First-principles data

Compound; Symmetry; System; Theory; Result
monoclinic Mo1 O6 W1; P21/m; -; rev-vdW-DF2; theoretical electronic band gap 1.09 eV
Hf2S2SeTe; -; sheet, -2.4% biaxial strain in its plane; PBEsol; "average nearest-neighbour interatomic distance 2.584 Å; thickness t measured between outermost atomic centres 3.364 Å; shortest S nearest-neighbour distance 2.494 Å; first-shell S bond distance (max.) 2.515 Å"